Simulation summary

When PtNiSe4 (C2/m, No. 12) (cell parameters taken from PtNiS4) is calculated with r2SCAN+D3(BJ), the average nearest-neighbour interatomic distance is 2.361 Å and the avg. NN distance at the Se site (3 neighbors) is 2.399 Å.
We ran PET-OMAD-S (machine-learned potential) on Hf4PtZn (Cmmm, No. 65) and found that its lowest zone-centre optic mode frequency (negative when imaginary) is 54.41 1/cm.
We ran PBEsol on Zn2Sn (Fm-3m, No. 225) (remark: without LO-TO splitting) and found that its highest Γ-point phonon frequency is 148 1/cm.
We ran HISS on Rh3AsP (I2_12_12_1, No. 24) (+0.8% isotropic strain within the (100) plane) and found that its cell volume per atom is 14 A^3/atom.